Simulation summary

- MgSn2O5 in Cm, No. 8: r²SCAN+rVV10 E_form -2.0 eV/atom